Computed values

## Hf2WTiC4 [R3m], Se substituting for C (next to 3 Hf and 3 W), 1 in 16
HSE06 results
density of states within about 0.4 eV of the Fermi level: 0.177 states/eV per atom

## La2IrO5 [I-4]
PBEsol results
density of states within about 0.4 eV of the Fermi level: 0.450 states/eV per atom
largest spin moment on one atom: 0.545 μB

## Ta2W [C2/m], Nb substituting for W, 1 in 12
HSE06 results
density of states within about 0.4 eV of the Fermi level: 0.817 states/eV per atom

## Ca5Ge3O [Fmmm], In substitutional on Ge (site 3 of 3), 1 out of 12
r2SCAN results
density of states within about 0.4 eV of the Fermi level: 0.489 states/eV per atom

## Au3Cu2 [Fmmm]
vdW-DF3-opt2 results
density of states within about 0.4 eV of the Fermi level: 0.290 states/eV per atom

## TiCoNi2Si2 [P2_1/m], neutral Ti-on-Si antisite (7-fold site), supercell of 24 atoms
AM05 results
density of states within about 0.4 eV of the Fermi level: 0.649 states/eV per atom

## cubic TiAl3, In substitutional on Al, 1 out of 24
TM results
density of states within about 0.4 eV of the Fermi level: 0.555 states/eV per atom

## BaRu2BP [I4mm], neutral missing B atom, supercell of 25 atoms
TM results
density of states within about 0.4 eV of the Fermi level: 0.574 states/eV per atom

## Zr2TiMnS6 [R3], neutral Mn-on-Zr antisite (site 1 of 2), supercell of 30 atoms
r2SCAN results
remark: doubtful
density of states within about 0.4 eV of the Fermi level: 0.313 states/eV per atom
spin polarisation near the Fermi level: -42.14 %
net spin moment of the cell: 15.99 μB
largest spin moment on one atom: 4.195 μB

## IrAl3 [Pnma]
sX-LDA results
density of states within about 0.4 eV of the Fermi level: 0.233 states/eV per atom

## Ca2PdIn [P4/mmm]
vdW-DF3-opt2 results
density of states within about 0.4 eV of the Fermi level: 0.544 states/eV per atom

## Al8C3N4 [R-3m], P substitutional on C (6-fold site), 1 out of 9
r2SCAN results
density of states within about 0.4 eV of the Fermi level: 0.117 states/eV per atom

## Sr2Zn7Al [C222], Ba substitutional on Sr, 1 out of 6
r2SCAN results
density of states within about 0.4 eV of the Fermi level: 0.451 states/eV per atom

## Sr3Zn11 [C2/m]
HSE06 results
density of states within about 0.4 eV of the Fermi level: 0.334 states/eV per atom

## FePd8Ni2 [C2/m]
N12 results
density of states within about 0.4 eV of the Fermi level: 1.305 states/eV per atom
spin polarisation near the Fermi level: -43.68 %
largest spin moment on one atom: 3.133 μB

## Zr3Ru4Ga [R-3m]
PBEsol results
density of states within about 0.4 eV of the Fermi level: 0.399 states/eV per atom

## ZrNbMn4 [F-43m], neutral Nb vacancy, 24-atom cell
PBEsol results
density of states within about 0.4 eV of the Fermi level: 1.365 states/eV per atom
spin polarisation near the Fermi level: 14.47 %
net spin moment of the cell: 8.137 μB
largest spin moment on one atom: 0.757 μB

## ZrMoSeTe3 [P3m1], neutral missing Te atom (site 3 of 3), supercell of 24 atoms
r2SCAN results
remark: doubtful: the average over energy may be far from the value at the Fermi level itself, and can even change the other way
density of states within about 0.4 eV of the Fermi level: 0.249 states/eV per atom

## Zr3Pt2PdZn3 [P31m], Hg substitutional on Zn, 1 out of 9
HSE03 results
density of states within about 0.4 eV of the Fermi level: 0.536 states/eV per atom

## TiCoSi [P-62m]
PBEsol results
density of states within about 0.4 eV of the Fermi level: 0.707 states/eV per atom

## YScSe2 [R-3m], Cl substitutional on Se, 1 out of 14
PBEsol results
density of states within about 0.4 eV of the Fermi level: 0.559 states/eV per atom

## Hf6C3N2O [P-1], neutral missing C atom (site 2 of 2), supercell of 36 atoms
PBEsol results
density of states within about 0.4 eV of the Fermi level: 0.278 states/eV per atom

## TiRh2Al8 [Immm], Ag substituting for Rh, 1 in 6
r2SCAN results
density of states within about 0.4 eV of the Fermi level: 0.271 states/eV per atom

## Ni6GeTe2 [I4mm], P substitutional on Te (8-fold site), 1 out of 8
HSE06 results
density of states within about 0.4 eV of the Fermi level: 0.364 states/eV per atom

## Nb4ZnSnC2 [P-6m2], neutral missing C atom, supercell of 32 atoms
optPBE-vdW results
density of states within about 0.4 eV of the Fermi level: 0.591 states/eV per atom

## delta-Al3Ni2, Bi substitutional on Ni, 1 out of 12
r2SCAN results
density of states within about 0.4 eV of the Fermi level: 0.216 states/eV per atom

## La2IrRhP2O2 [P-4m2], Mo substitutional on Rh, 1 out of 4
PBEsol results
density of states within about 0.4 eV of the Fermi level: 0.262 states/eV per atom

## Ni9Ga2As [P4/mmm], neutral C interstitial, supercell of 48 atoms
r2SCAN results
density of states within about 0.4 eV of the Fermi level: 0.620 states/eV per atom
spin polarisation near the Fermi level: -16.17 %
net spin moment of the cell: 3.305 μB
largest spin moment on one atom: 0.269 μB

## Ti4AgCu3Al4 [Amm2]
r2SCAN results
density of states within about 0.4 eV of the Fermi level: 0.512 states/eV per atom
spin polarisation near the Fermi level: -0.68 %
largest spin moment on one atom: 1.214 μB

## Mg2La3In [C2/m], Hg substitutional on In, 1 out of 4
vdW-DF3-opt1 results
density of states within about 0.4 eV of the Fermi level: 1.030 states/eV per atom

## Au5In9Sn [Cm], Zn substitutional on Au (site 1 of 5), 1 out of 15
HSE06 results
density of states within about 0.4 eV of the Fermi level: 0.302 states/eV per atom

## Pd2CuSn [P4/mmm], neutral Sn-on-Cu antisite, supercell of 32 atoms
PBEsol results
density of states within about 0.4 eV of the Fermi level: 0.499 states/eV per atom